Simulation summary

bare (111)-oriented copper surface, surface Cu atom (bonded to 9 Cu, and to O of the adsorbate; 0.1 Å above the adsorbate-free surface's top heavy atom) beside intact adsorbed SiPh(OMe)3, surface coverage 0.67 nm⁻² / r2SCAN ΔSCF on r2SCAN+rVV10 geometries (remark: its lab check passed, but had no case like this) / core-level Cu 2p3/2 binding energy (from the Fermi level, calibrated to one measured line) 932.52 eV / core-level Cu 2p3/2 binding-energy shift (relative to the substrate's own line) -0.28 eV / initial-state part of the Cu 2p3/2 shift (relative to the substrate's own line) -0.38 eV / final-state (screening) part of the Cu 2p3/2 shift (relative to the substrate's own line) 0.10 eV